compound & space group & method & result \\
\hline
triclinic AgBi$_2$F$_{12}$ & P$\bar{1}$, no. 2 & PBE & mass density 4.64 g/cm^3; energy relative to competing phases -7 meV/atom; atomization energy per atom 3.11 eV per atom \\
orthorhombic KMn$_3$O$_6$ & Cmcm, no. 63 & r2SCAN+U & mass density 3.52 g/cm^3; energy relative to competing phases 3 meV/atom \\
monoclinic NaMnGe$_2$O$_6$ & C2/c, no. 15 & r2SCAN+U+rVV10 & mass density 4.64 g/cm^3; energy relative to competing phases -5 meV/atom \\
rhombohedral TlBiF$_6$ & R$\bar{3}$, no. 148 & r2SCAN & mass density 6.61 g/cm^3; atomization energy per atom 3.30 eV per atom \\